* Nb2W4Si5 [Ibam]: r2SCAN electrons per atom (filled shells, Nb 4d) 4.4, band centre from the Fermi level (filled shells, Nb 4d) -2.91 eV, electrons per atom (filled shells, W 5d) 5.3, band centre from the Fermi level (filled shells, W 5d) -3.38 eV, electrons per atom (filled shells, Si 3p) 2.8, band centre from the Fermi level (filled shells, Si 3p) -4.70 eV
* YMnInSe3 [Cmcm]: r²SCAN+rVV10 electrons per atom (filled shells, Y 4d) 1.9, electrons per atom (filled shells, Mn 3d) 5.3, band centre from the valence band top (filled shells, Mn 3d) -3.01 eV, electrons per atom (filled shells, In 5s) 1.9, band centre from the valence band top (filled shells, In 5s) -3.06 eV, electrons per atom (filled shells, In 5p) 0.9
* Cs2NbNiS4 [Fddd]: r²SCAN+rVV10 electrons per atom (filled shells, Cs 5p) 6.0, band centre from the valence band top (filled shells, Cs 5p) -8.60 eV, electrons per atom (filled shells, Ni 3d) 8.6, band centre from the valence band top (filled shells, Ni 3d) -1.83 eV, electrons per atom (filled shells, Nb 4d) 4.0, electrons per atom (filled shells, S 3p) 4.7
* TiPd9In2 [P4/mmm]: r2SCAN electrons per atom (filled shells, Ti 3d) 2.6, band centre from the Fermi level (filled shells, Ti 3d) -2.46 eV, electrons per atom (filled shells, Pd 4d) 9.3, band centre from the Fermi level (filled shells, Pd 4d) -2.69 eV, electrons per atom (filled shells, In 5s) 1.2, band centre from the Fermi level (filled shells, In 5s) -5.77 eV
* AuZn2Sn4 [R-3m]: r2SCAN electrons per atom (filled shells, Sn 5p) 2.8, band centre from the Fermi level (filled shells, Sn 5p) -3.31 eV
* CaBi2Ta2O9 [Cmc2_1]: r2SCAN electrons per atom (filled shells, Bi 6s) 1.8, band centre from the valence band top (filled shells, Bi 6s) -7.75 eV, electrons per atom (filled shells, Bi 6p) 1.3, band centre from the valence band top (filled shells, Bi 6p) -3.14 eV, electrons per atom (filled shells, Ta 5d) 2.3, band centre from the valence band top (filled shells, Ta 5d) -3.76 eV
* K3Ag3Bi2 [R-3m]: r²SCAN+rVV10 electrons per atom (filled shells, Bi 6p) 4.3, band centre from the valence band top (filled shells, Bi 6p) -1.11 eV
* W2MoTe2Se4 [P-6m2]: r²SCAN+rVV10 electrons per atom (filled shells, Te 5p) 4.0, band centre from the valence band top (filled shells, Te 5p) -3.20 eV, electrons per atom (filled shells, Se 4p) 4.3, band centre from the valence band top (filled shells, Se 4p) -3.92 eV
* Zr2S3 [R-3]: r2SCAN electrons per atom (filled shells, Zr 4d) 2.9, electrons per atom (filled shells, S 3p) 4.6, band centre from the Fermi level (filled shells, S 3p) -4.40 eV
* AgMgCrCl6 [P-31c]: r²SCAN+U electrons per atom (filled shells, Ag 4d) 9.9, band centre from the valence band top (filled shells, Ag 4d) -1.47 eV, electrons per atom (filled shells, Cr 3d) 4.4, band centre from the valence band top (filled shells, Cr 3d) -2.59 eV, electrons per atom (filled shells, Cl 3p) 5.6, band centre from the valence band top (filled shells, Cl 3p) -2.57 eV
* Y3Mg3RhPdCu [P-6]: r2SCAN electrons per atom (filled shells, Y 4d) 2.2, band centre from the Fermi level (filled shells, Y 4d) -2.00 eV, electrons per atom (filled shells, Rh 4d) 8.6, band centre from the Fermi level (filled shells, Rh 4d) -2.42 eV, electrons per atom (filled shells, Pd 4d) 9.4, band centre from the Fermi level (filled shells, Pd 4d) -3.36 eV
* YFeNiP2 [I-4m2]: r2SCAN electrons per atom (filled shells, P 3p) 3.7, band centre from the Fermi level (filled shells, P 3p) -5.23 eV
* Ca2CoNi3As4 [P-4m2]: r2SCAN electrons per atom (filled shells, As 4p) 4.0, band centre from the Fermi level (filled shells, As 4p) -4.14 eV
* ZrIrAs [Imm2]: r2SCAN electrons per atom (filled shells, As 4p) 3.6, band centre from the Fermi level (filled shells, As 4p) -4.84 eV
* CeZrN2Te [P2_1/m]: r2SCAN electrons per atom (filled shells, N 2p) 3.9, band centre from the valence band top (filled shells, N 2p) -3.11 eV, electrons per atom (filled shells, Te 5s) 1.7, band centre from the valence band top (filled shells, Te 5s) -10.69 eV, electrons per atom (filled shells, Te 5p) 4.6, band centre from the valence band top (filled shells, Te 5p) -2.18 eV
* hexagonal YbCu5 [P6/mmm]: r2SCAN electrons per atom (filled shells, Yb 5d) 2.2, band centre from the Fermi level (filled shells, Yb 5d) -3.54 eV, electrons per atom (filled shells, Yb 4f) 13.7, band centre from the Fermi level (filled shells, Yb 4f) -0.31 eV, electrons per atom (filled shells, Cu 3d) 9.8, band centre from the Fermi level (filled shells, Cu 3d) -3.24 eV